C7H6N2 (P21, no. 4) | HSE06+D3 | unit cell dimension a: 7.505 Å | unit cell dimension b: 5.726 Å | cell length c: 7.655 Å | mass per unit volume: 1.371 g/cm^3 | mean nearest-neighbour distance: 1.130 Å | conventional unit cell angle β: 119.5 °
SeOH2 (Pca21) | HSE06+D3 | distance from Se to its farthest first-shell neighbor: 1.478 Å
L12 Ni3Ge | PBEsol | volume per atom: 10.9 Å^3/atom
CdCr2GeO6 (R3, no. 146), cell parameters taken from CdCr2SnO6 | PBEsol (remark: doubtful) | directionally averaged hole effective mass (harmonic mean): 3.370 m₀
Y5Ti3Sb8 (R-3m, no. 166) | PBEsol+DMFT | maximum long-time d-shell magnetic moment in the paramagnetic phase: 0.441 μ_B | largest equal-time local magnetic moment of any d shell: 1.645 μ_B | mass enhancement m*/m: 1.323
MgZnO2 (Pmn21, no. 31) | PBEsol | computed energy gap: 1.77 eV [observed: Mg0.5Zn0.5O (alloy): band gap = 4.5 eV (film)]
Al13P2 (R-3m, no. 166) | HSE06 | computed energy gap: 0.00 eV
BaSrIn2P2 (P-3m1, no. 164) | LDA | computed energy gap: 0.00 eV
In5GaSe8 (I-4, no. 82), cell parameters taken from In5GaS8 | PBEsol | average DOS within approximately ±0.4 eV of the Fermi level: 0.200 states/eV per atom
Mg4Mo3WN8 (Imm2, no. 44) | MGGAC | electron band mass: 0.62 m₀
CrPd2O6 (C2/m, no. 12), AFM, alternating (001) planes | r2SCAN+rVV10 | maximum spin magnetic moment on a single atom: 2.213 μ_B | ΔE vs. ferromagnetic start: -7.11 meV per Cr atom
Zr2I5Br (Amm2, no. 38) | PET-OMat-S+D3(BJ) (machine-learned potential) | lowest optical phonon frequency at Γ (imaginary shown as negative): 44.62 cm⁻¹
Mn3Fe2Ni (P3m1, no. 156) | HSE06 | volume per atom: 14.5 Å^3/atom
MgCu3S2Se2 (R3m, no. 160) | MACE-MPA-0 (machine-learned potential) | elastic stiffness coefficient c44: 13.32 GPa | Poisson's ratio from the Hill-averaged bulk and shear moduli: 0.376 | longitudinal sound velocity vl (polycrystalline): 4.376 km/s | transverse acoustic velocity vT in polycrystalline form: 1.953 km/s | elastic-constant Debye temperature TD: 238.6 K
ScTiCu4 (P4/mmm, no. 123) | LDA | magnetization M: 0.00 μ_B/atom
Fr2KAlCl6 (Fm-3m) | r²SCAN (remark: doubtful) | directionally averaged hole effective mass (harmonic mean): 2.546 m₀